First-principles data

According to transition-state theory on optB88-vdW//r²SCAN+rVV10, the reaction Ru(EtCp)2 → C14H17Ru* + H* (by C-H scission; Ru(EtCp)2 = bis(ethylcyclopentadienyl)ruthenium) at a full inhibitor layer of bis(dimethylamino)dimethylsilane (bound by SiMe2(NMe2)2 → SiC6H17N2* + ½ H2; 0.7 per nm²) on Co(0001) (clean surface) (A = 1.47 nm², P = 10 Pa) (remark: not checked against measurements; the inhibitors move aside, over an unknown barrier; with estimated vibrations) has a log10 of the reactive sticking coefficient at 250 °C of 0.0.

At the transition-state theory with Eckart tunneling on ωB97M-V//ωB97X-D3(BJ) level, the gas-phase abstraction TiF4 + CH3 → TiF3 + CH3F (remark: not checked against measurements) shows a high-pressure-limit log₁₀(reaction efficiency per collision) at 100 °C of -19.1, a high-pressure-limit log₁₀(reaction efficiency per collision) at 200 °C of -15.7, a high-pressure-limit log₁₀(reaction efficiency per collision) at 300 °C of -13.5 and a high-pressure-limit log₁₀(reaction efficiency per collision) at 400 °C of -12.0.

At the transition-state theory with Eckart tunneling on ωB97M-V//ωB97X-D3(BJ) level, gas-phase abstraction from Zn(CH3)2 by CH3 to form Zn(CH2)(CH3) and CH4 shows a high-pressure-limit log₁₀(reaction efficiency per collision) at 100 °C of -9.6, a high-pressure-limit log₁₀(reaction efficiency per collision) at 200 °C of -8.4, a high-pressure-limit log₁₀(reaction efficiency per collision) at 300 °C of -7.5 and a high-pressure-limit log₁₀(reaction efficiency per collision) at 400 °C of -6.9.

At the transition-state theory on r²SCAN+rVV10 level, the reaction [C2H5O]* + Mo(PhEt)2 → [C2H5O]Mo(PhEt)* + PhEt (Mo(PhEt)2 = bis(ethylbenzene)molybdenum) at a full inhibitor layer of ethanol (bound by EtOH + OH* → C2H5O* + H2O; 5.4 per nm²) on amorphous Al2O3 surface bearing 7.2 OH groups per nm² (A = 1.11 nm², P = 10 Pa) (remark: not checked against measurements; an unconfirmed saddle; one patch of a glass that a learned potential made; the slab has a lower form; with estimated vibrations) shows a log10 of the reactive sticking coefficient at 250 °C of -26.3.

According to transition-state theory on rev-vdW-DF2//r²SCAN+rVV10, the reaction [C4H9S]* + MoOCl4 → Cl* + [C4H9S]MoOCl3 at a full inhibitor layer of butanethiol (bound by BuSH → C4H9S* + ½ H2; 5.6 per nm²) on bare TiN(100) (1.78 nm² cell, gas at 10 Pa) (remark: not checked against measurements; from a constrained structure, not a true saddle; the products lie above the transition state; the reference layer relaxed to a lower form; the top may be a constrained point on the way into the layer; with estimated vibrations) has a log10 of the reactive sticking coefficient at 400 °C of -16.2.

According to transition-state theory on r²SCAN+rVV10, the reaction O-H* + Hf(NMe2)4 → O-Hf(NMe2)3* + HNMe2 (Hf(NMe2)4 = tetrakis(dimethylamido)hafnium) on SiOCH model surface of methylated a-SiO2 (2.8 Si-CH3/nm², 1.4 OH/nm²) (A = 1.45 nm², P = 10 Pa) (remark: this method missed its lab check on sticking probabilities; an upper limit; no saddle was found; one patch of a glass that a learned potential made; the slab may have a lower form) has a log10 of the reactive sticking coefficient at 250 °C of 0.0.

According to transition-state theory on r²SCAN+rVV10, the reaction MoO2Cl2 → MoO2Cl* + Cl* at a full inhibitor layer of butyl(dimethylamino)dimethylsilane (bound by SiMe2(nBu)(NMe2) → SiC8H20N* + ½ H2; 2.0 per nm²) on Mo(110) (clean surface) (A = 1.54 nm², P = 10 Pa) (remark: not checked against measurements; an upper limit; the inhibitors move aside, over an unknown barrier; with estimated vibrations) has a log10 of the reactive sticking coefficient at 400 °C of 0.0.

At the transition-state theory with Eckart tunneling on ωB97M-V//ωB97X-D3(BJ) level, the gas-phase oxidative addition Rh(C2H4)Cp + CH3OH → RhH(C2H4)(CH3O)Cp (remark: this method missed its lab check on rates; may be far slower at low pressure) shows a high-pressure-limit log₁₀(reaction efficiency per collision) at 100 °C of -9.2, a high-pressure-limit log₁₀(reaction efficiency per collision) at 200 °C of -8.4, a high-pressure-limit log₁₀(reaction efficiency per collision) at 300 °C of -7.9 and a high-pressure-limit log₁₀(reaction efficiency per collision) at 400 °C of -7.5.

According to transition-state theory on HSE06-D3(BJ)//r²SCAN+rVV10, the reaction OH* + BuSH → SBu* + H2O (BuSH = butanethiol) on hydroxylated wurtzite ZnO(0001), with 5.6 bridging OH per nm² (1.08 nm² cell, gas at 10 Pa) (remark: r2SCAN+rVV10 missed its lab check on sticking probabilities; an upper limit; no saddle was found; the polar slab has an unscreened field; with estimated vibrations) has a log10 of the reactive sticking coefficient at 250 °C of 0.0.

According to transition-state theory with Eckart tunneling on ωB97M-V//ωB97X-D3(BJ), the gas-phase ligand exchange MoOF4 + AlH3 → MoH(O)F3 + AlH2F (remark: not checked against measurements; in ωB97M-V at 300 °C it's limited by collisions, so only an upper bound; overstated, as the saddle lies below the reactants; the pair may be trapped as a complex) has a high-pressure-limit log₁₀(reaction efficiency per collision) at 100 °C of 0.0, a high-pressure-limit log₁₀(reaction efficiency per collision) at 200 °C of 0.0, a high-pressure-limit log₁₀(reaction efficiency per collision) at 300 °C of 0.0 and a high-pressure-limit log₁₀(reaction efficiency per collision) at 400 °C of 0.0.

At the transition-state theory with Eckart tunneling on ωB97M-V//ωB97X-D3(BJ) level, the homogeneous gas reaction in which RhCl3 and BH3 swap ligands to yield RhHCl2 and BH2Cl (remark: not checked against measurements; in ωB97M-V at 300 °C it's limited by collisions, so only an upper bound; a ground state's spin is unsure; part of the path wasn't followed, so the barrier may be higher; needs a change of spin, so may be far slower; overstated, as the saddle lies below the reactants) shows a high-pressure-limit log₁₀(reaction efficiency per collision) on the singlet PES at 100 °C of 0.0, a high-pressure-limit log₁₀(reaction efficiency per collision) on the singlet PES at 200 °C of 0.0, a high-pressure-limit log₁₀(reaction efficiency per collision) on the singlet PES at 300 °C of 0.0 and a high-pressure-limit log₁₀(reaction efficiency per collision) on the singlet PES at 400 °C of 0.0.

According to transition-state theory with Eckart tunneling on ωB97M-V//ωB97X-D3(BJ), the protolytic elimination of H2 from SiHCl3 + HCl to form SiCl4 in the gas phase (remark: this method missed its lab check on rates) has a high-pressure-limit log₁₀(reaction efficiency per collision) at 100 °C of -28.6, a high-pressure-limit log₁₀(reaction efficiency per collision) at 200 °C of -23.4, a high-pressure-limit log₁₀(reaction efficiency per collision) at 300 °C of -20.0 and a high-pressure-limit log₁₀(reaction efficiency per collision) at 400 °C of -17.5.

According to transition-state theory on r²SCAN+rVV10, the reaction Mo(CO)6 → Mo(CO)5* + CO* at a full inhibitor layer of benzenethiol (bound by PhSH → C6H5* + S* + ½ H2; 2.0 per nm²), less one molecule per cell, on W(110) (clean surface) (A = 1.48 nm², P = 10 Pa) (remark: not checked against measurements; an upper limit; with estimated vibrations) has a log10 of the reactive sticking coefficient at 250 °C of 0.0.

According to transition-state theory on rev-vdW-DF2//r²SCAN+rVV10, the reaction [C4H9S]* + MoO2Cl2 → Cl* + [C4H9S]MoO2Cl at a full inhibitor layer of butanethiol (bound by BuSH + OH* → C4H9S* + H2O; 2.7 per nm²) on amorphous TiO2 with 4.1 OH per nm² (1.46 nm² cell, gas at 10 Pa) (remark: not checked against measurements; no saddle was found; one patch of a glass that a learned potential made; the products lie above the transition state; with estimated vibrations) has a log10 of the reactive sticking coefficient at 400 °C of 0.0.

According to transition-state theory with Eckart tunneling on ωB97M-V//ωB97X-D3(BJ), the gas-phase reaction MoOCl4 + SiF(OSiH3)3 → MoOCl3F + SiCl(OSiH3)3 (second reactant: a molecular model of a fluoride; surface modeled: silica) (remark: not checked against measurements) has a high-pressure-limit log₁₀(reaction efficiency per collision) at 100 °C of -18.0, a high-pressure-limit log₁₀(reaction efficiency per collision) at 200 °C of -15.6, a high-pressure-limit log₁₀(reaction efficiency per collision) at 300 °C of -14.0 and a high-pressure-limit log₁₀(reaction efficiency per collision) at 400 °C of -12.9.

At the transition-state theory with Eckart tunneling on ωB97M-V//ωB97X-D3(BJ) level, the gas-phase ligand exchange Ru(EtCp)2 + Al(CH3)3 → Ru(EtCp)(CH3) + Al(EtCp)(CH3)2 (remark: not checked against measurements; in ωB97M-V at 300 °C it's limited by the products' separation, so only an upper bound) shows a high-pressure-limit log₁₀(reaction efficiency per collision) at 100 °C of -40.2, a high-pressure-limit log₁₀(reaction efficiency per collision) at 200 °C of -31.3, a high-pressure-limit log₁₀(reaction efficiency per collision) at 300 °C of -25.6 and a high-pressure-limit log₁₀(reaction efficiency per collision) at 400 °C of -22.2.